W2AlN3 [Immm] by GGA-PBE => electronic density of states near the Fermi level (within about 0.4 eV) 0.243 states/eV per atom
monoclinic Sn₂NiAg₅ [Pm], +3.6% biaxial strain in the (100) plane, other dimensions held by GGA-PBEsol => electronic density of states near the Fermi level (within about 0.4 eV) 0.418 states/eV per atom, strain energy per atom 28.52 meV/atom, average in-plane stress (σxx + σyy)/2 (tensile > 0) 6.569 GPa
trigonal Al₂Nb₃Ti₃C₄ [P3m1] by SCAN => electronic density of states near the Fermi level (within about 0.4 eV) 0.343 states/eV per atom
orthorhombic CrMoW₂C₄ [Pmm2], Pmm2 order with 67% unlike pairs by LDA => electronic density of states near the Fermi level (within about 0.4 eV) 0.249 states/eV per atom
hexagonal Nb₃CoS₆ [P6₃22] by GFN1-xTB (tight binding) => electronic density of states near the Fermi level (within about 0.4 eV) 0.821 states/eV per atom
orthorhombic GaAl₃Sr [Cmmm] by PBE+D3(BJ) => electronic density of states near the Fermi level (within about 0.4 eV) 0.286 states/eV per atom
tetragonal iron [I4/mmm] by r²SCAN => electronic density of states near the Fermi level (within about 0.4 eV) 1.075 states/eV per atom, largest single-site spin moment (m_max) 2.538 μB [experiment: Fe (γ (fcc), Fm-3m): ordered moment 0.7 μB (for Fe, approximate, metastable γ-Fe at low temperature)]
monoclinic indium [C2/m] by GGA-PBEsol => electronic density of states near the Fermi level (within about 0.4 eV) 0.470 states/eV per atom, energy per atom referenced to the Pm3̄m structure -76.72 meV/atom
W3FeB8 [P3m1] by GGA-PBE => electronic density of states near the Fermi level (within about 0.4 eV) 0.295 states/eV per atom, DOS spin polarization near EF -18.00 %, largest single-site spin moment (m_max) 1.474 μB
monoclinic W₂NbTaO₈ [Pm] by r²SCAN => electronic density of states near the Fermi level (within about 0.4 eV) 0.361 states/eV per atom
orthorhombic Pb₂Y [Cmce] by revPBE => electronic density of states near the Fermi level (within about 0.4 eV) 0.663 states/eV per atom
orthorhombic CoMnSi [Pnma] by GGA-PBE => electronic density of states near the Fermi level (within about 0.4 eV) 0.650 states/eV per atom, DOS spin polarization near EF -24.78 %, largest single-site spin moment (m_max) 2.932 μB [experiment: ordered moment 3 μB (TiNiSi type, for Mn, approximate)]
spinel In₅AgS₈, +1% biaxial strain in the (001) plane by PW91 (remark: doubtful) => electronic density of states near the Fermi level (within about 0.4 eV) 0.051 states/eV per atom
monoclinic In₃Al₃As₃Bi₂Sb [Cm] by GGA-PBE => electronic density of states near the Fermi level (within about 0.4 eV) 0.131 states/eV per atom
MoReS4 [P-3m1] by GGA-PBE => electronic density of states near the Fermi level (within about 0.4 eV) 0.452 states/eV per atom
Mn2NiPd [P4/mmm] by LDA (VWN) => electronic density of states near the Fermi level (within about 0.4 eV) 0.767 states/eV per atom, largest single-site spin moment (m_max) 3.335 μB